Computed values

Crystal	Symmetry	Functional	Volume [Å^3/atom]
Mn2AlPd9	P-3m1	HSE06	15